LaScO2 [R-3m], at 12 GPa
functional: r2SCAN meta-GGA
remark: without LO-TO splitting
highest zone-center phonon frequency: 665 cm-1

intermetallic TaRhNi4 [F-43m], +1.5% equibiaxial strain in (001)
functional: r2SCAN meta-GGA
volume: 12.1 Å³/atom

Ir4P4Te3S [R3]
functional: DFT (PBEsol)
volume: 17.5 Å³/atom

intermetallic BaAl [Cmcm]
functional: DFT-LDA
density of states within about 0.2 eV of the Fermi level: 1.185 states/eV per atom
mean Fermi velocity: 2.755 10⁵ m/s